Computed values

HfZr2MoN4 (hafnium zirconium molybdenum nitride) [Cm, No. 8] by r²SCAN => average nearest-neighbor distance around N (CN = 6) 2.283 Å